DFT results

Calculations on Cu$_{11}$LiPt$_{4}$ [Pmmm] (middle pair) with HSE06 yield a density of states within about 0.4 eV of the Fermi level of 0.253 states/eV per atom.